Calculated properties

Formula; Case; Functional; Remark; Ionisation energy (from the bulk band edge, polarization's positive face) [eV]; Ionisation energy (from the bulk band edge, polarization's negative face) [eV]
freestanding (111)-oriented Hf₀.₅Zr₀.₅O₂ thin film 5 cation layers thick, cut from the ferroelectric orthorhombic Pca2_1 phase; P along c, Hf and Zr ordered on alternate planes, 1×2 in-plane supercell, transfer of 1 O²⁻ per 91 Å² from the negative side to the positive side; one-shot HSE06 on r2SCAN+rVV10 orbitals and geometries; "this method missed its lab check; the k-mesh can miss a band edge"; 8.08; 7.82